First-principles data

the reaction SiHF2* → SiHF* + F* on Mo(110) by rev-vdW-DF2 (remark: not checked against measurements) → reaction energy (each species adsorbed separately) -0.12 eV
reaction cyclo[CH(SiCl3)CHCHCHCH]* → cyclo[CH(SiCl2)CHCHCHCH]* + Cl* on Ni/Si-terminated NiSi(010) (axes b < a < c) by RPBE//rev-vdW-DF2 (remark: not checked against measurements) → reaction energy (each species adsorbed separately) -0.52 eV
surface reaction Ru(CH3)F4* + H* ⟶ RuF4* + CH4* on the Ru(0001) slab by RPBE//rev-vdW-DF2 (remark: this method puts whole depositions too far uphill) → reaction energy (each species adsorbed separately) -0.26 eV
AlH(CH3)Cl* dissociation into AlHCl* and CH3* on the Al/Ir-terminated IrAl(110) surface by r²SCAN+rVV10//rev-vdW-DF2 (remark: this method puts whole depositions too far uphill; a bond is so stretched that an adsorbate may be little more than its pieces) → reaction energy (each species adsorbed separately) 0.01 eV
the reaction AlH2(N(CH3)2)* → AlH(N(CH3)2)* + H* on Al/Ni-terminated NiAl(110) by RPBE//rev-vdW-DF2 (remark: this method puts whole depositions too far uphill) → reaction energy (each species adsorbed separately) -0.06 eV
bare TiN(100) surface, reaction [C4H7O]* + Ru(tmm)(CO)3 → [C4H7O]Ru(tmm)(CO)2* + CO (Ru(tmm)(CO)3 = tricarbonyl(trimethylenemethane)ruthenium) at a full inhibitor layer of butanal (bound by butanal → C4H7O* + ½ H2; 5.6 per nm²), surface cell area 1.78 nm² by r²SCAN+rVV10 (remark: not checked against measurements) → reaction energy (from the separated reactants to the adsorbed products) 2.06 eV
ligand-dissociation step W(N(CH3)2)* ⟶ W* + N(CH3)2* at the W(110) surface by rev-vdW-DF2 (remark: this method puts whole depositions too far uphill) → reaction energy (each species adsorbed separately) -0.12 eV
dissociation of surface-bound cyclo[CH2CH2CH2CH2CH2CH] into cyclo[CH2CH2CH2CH2CHCH]* and H* on Al3Ti(110) terminated by Al by rev-vdW-DF2 (remark: not checked against measurements) → reaction energy (each species adsorbed separately) 0.39 eV
bare Co(0001), reaction Ru(tmm)(CO)3 → C7H5O3Ru* + H* (by C-H scission; Ru(tmm)(CO)3 = tricarbonyl(trimethylenemethane)ruthenium) at a full inhibitor layer of acetic acid (bound by AcOH → C2H3O2* + ½ H2; 6.8 per nm²), 1.47 nm² cell by rev-vdW-DF2//r²SCAN+rVV10 (remark: not checked against measurements; the inhibitors move aside, over an unknown barrier) → reaction energy (from the separated reactants to the adsorbed products) 2.36 eV
CHCHCHCHCHO* → CHCHCCHCHO* + H* on Cu(111) by optB88-vdW//rev-vdW-DF2 (remark: not checked against measurements) → reaction energy (each species adsorbed separately) 0.48 eV
MoOCl4(ads) → MoCl4(ads) + O(ads) on Si-terminated Mo3Si(110) by optB88-vdW//rev-vdW-DF2 (remark: this method puts whole depositions too far uphill) → reaction energy (each species adsorbed separately) -0.12 eV
splitting of surface-bound Mo(NH2)Cl4 into surface-bound Mo(NH2)Cl3 and one chlorine adatom on the (001) face of beta-Mo2N terminated by molybdenum and nitrogen by RPBE//rev-vdW-DF2 (remark: this method puts whole depositions too far uphill) → reaction energy (each species adsorbed separately) -0.51 eV
amorphous SiO2 with 4.1 OH per nm², reaction [C6H4N3]* + RuO4 → [C6H4N3]O2RuO2* at a full inhibitor layer of benzotriazole (bound by benzotriazole + OH* → C6H4N3* + H2O; 2.1 per nm²), less one molecule per cell,, 1.45 nm² cell by rev-vdW-DF2//r²SCAN+rVV10 (remark: not checked against measurements; one patch of a glass that a learned potential made; the reference layer relaxed to a lower form; the slab has a lower form) → reaction energy (from the separated reactants to the adsorbed products) -0.63 eV
TiBr4* → TiBr3* + Br* on C49 TiSi2(021) (Si-terminated, a < c < b setting) by optB88-vdW//rev-vdW-DF2 (remark: this method puts whole depositions too far uphill; the surface itself rearranges) → reaction energy (each species adsorbed separately) -1.42 eV
a-TiO2 with a surface OH coverage of 4.1 per nm², reaction Hf(OiPr)4 → Hf(OiPr)3* + OiPr* (Hf(OiPr)4 = tetraisopropoxohafnium), surface cell area 1.46 nm² by rev-vdW-DF2//r²SCAN+rVV10 (remark: not checked against measurements; one patch of a glass that a learned potential made) → reaction energy (from the separated reactants to the adsorbed products) -1.91 eV
bare Pt(111), reaction RuO4 → RuO3* + O*, 1.07 nm² cell by RPBE//r²SCAN+rVV10 (remark: not checked against measurements; its electronic state is in doubt) → reaction energy (from the separated reactants to the adsorbed products) -0.08 eV
the reaction CHCHCHCHCHCH2CHC* → CHCHCHCHCHCHCHC* + H* on Al-terminated θ-CuAl2(001) by r²SCAN+rVV10//rev-vdW-DF2 (remark: not checked against measurements) → reaction energy (each species adsorbed separately) 0.37 eV
the reaction CH3CH2CH2C* → CH3CH2CHC* + H* on Si-terminated TiSi(210) (axes b < c < a) by rev-vdW-DF2 (remark: not checked against measurements) → reaction energy (each species adsorbed separately) 0.26 eV
OH* dissociation to H* and O* on the Al/Rh-terminated RhAl(110) surface by optB88-vdW//rev-vdW-DF2 (remark: not checked against measurements) → reaction energy (each species adsorbed separately) -0.40 eV
Co(CO)2(NO)* dissociation into Co(CO)2* and NO* on the Al/Co-terminated CoAl(110) surface by optB88-vdW//rev-vdW-DF2 (remark: this method puts whole depositions too far uphill) → reaction energy (each species adsorbed separately) -0.05 eV
ligand-dissociation step Ir(CH3C(O)CC(CH3)O)* ⟶ Ir* + CH3C(O)CC(CH3)O* at the Ir(111) surface by r²SCAN+rVV10//rev-vdW-DF2 (remark: this method puts whole depositions too far uphill) → reaction energy (each species adsorbed separately) 0.33 eV
scission of surface-bound CCHCHC(C)O into surface-bound CHCHC and CCO on Rh(211) by r²SCAN+rVV10//rev-vdW-DF2 (remark: not checked against measurements; the slab's lower magnetic state isn't used) → reaction energy (each species adsorbed separately) -0.06 eV
AlN(0001) with 0.75 ML NH2 + 0.25 ML NH3 on the surface Al atoms, reaction Ru(tmm)(CO)3 → Ru(tmm)(CO)2* + CO (Ru(tmm)(CO)3 = tricarbonyl(trimethylenemethane)ruthenium), surface cell area 1.00 nm² by HSE06-D3(BJ)//r²SCAN+rVV10 (remark: not checked against measurements; the polar slab has an unscreened field) → reaction energy (from the separated reactants to the adsorbed products) 0.50 eV, reaction energy (from the separated reactants to the separated products) 0.68 eV, desorption energy of the gaseous product 0.19 eV
amorphous SiOₓ with x = 1.75 (modelled as Si40O70), reaction Si-O + NH3 → Si-NH2 + H-O of one molecule with one Si-O bond, at one 1.61 Å bond picked as typical, with the attacked Si bonded to 4 O, and the leaving O to 2 Si at an angle of 142° to the bond by PBE0-D3(BJ) on r²SCAN+rVV10 geometries (remark: the same calculation in r2SCAN+rVV10 missed its lab check on reaction energies; the glass is a bond-switching model) → reaction energy (from the free gas and the empty glass, negative if favourable) 1.08 eV